Calculations on the reaction Mo(CH3)F4* + H* → MoF4* + CH4* on the Mo(110) surface with optB88-vdW//rev-vdW-DF2 (remark: the same calculation in rev-vdW-DF2 missed its lab check; only an estimate, as no saddle converged) yield an activation barrier from the separately adsorbed reactants of 1.14 eV. With rev-vdW-DF2, we obtain for the reaction Ru(C2H5)Cp(CO)2* + O* → Ru(cyclo[CCHCHCHCH])(C2H5)(CO)2* + OH* on Ru(10-15) (remark: this method missed its lab check) an activation barrier from the separately adsorbed reactants of 1.36 eV.